LAK run on ordered Hf0.8Ti0.2Se2, nanosheet, +2% in-plane biaxial strain finished: VBM depth below vacuum = 6.06 eV
PBEsol run on In3Ga3PAs5 [Pmm2] finished: formation energy = -0.24 eV per atom
r2SCAN+rVV10 run on RbLiMn3O6 [C2] (remark: doubtful: it includes the strain energy of another functional's geometry) finished: formation energy = -2.00 eV per atom
PBE run on NbMo2CrN4 [P-3m1] finished: computed E_gap = 0.00 eV
LDA run on Zr4S5Se3 [Pm] finished: density of states within about 0.4 eV of the Fermi energy = 0.255 states/eV per atom
r2SCAN run on Hg4SSeTe2 [P3m1], +2.4% uniaxial deformation along [0001] finished: strain averaged over the two transverse directions = -0.719 %
PBEsol run on Ti2CN [P3m1] finished: density of states within about 0.4 eV of the Fermi energy = 0.310 states/eV per atom
MACE-MPA-0 (machine-learned potential) run on fcc Na finished: energy relative to bcc = -1.69 meV/atom
PBE run on beta-Y2Si2O7 [C2/m] finished: shortest Y nearest-neighbour distance = 2.256 Å, longest Y–neighbour distance in the first coordination sphere = 2.331 Å
PBEsol run on GaAlNP [P3m1], at p = 6 GPa finished: volume per atom = 14.8 A^3/atom
PET-OMat-S (machine-learned potential) run on YCrO4 [I41/a], biaxially strained by +2% in the (001) plane finished: E(ε) − E(0) = 7.629 meV/atom, avg. in-plane stress (+ = tension) = 4.828 GPa
r2SCAN run on ordered Sn0.125Si0.875 [Amm2], biaxially strained by +1% in the (001) plane finished: frequency of the lowest Γ-point optical mode (negative values denote imaginary frequencies) = 70.79 cm⁻¹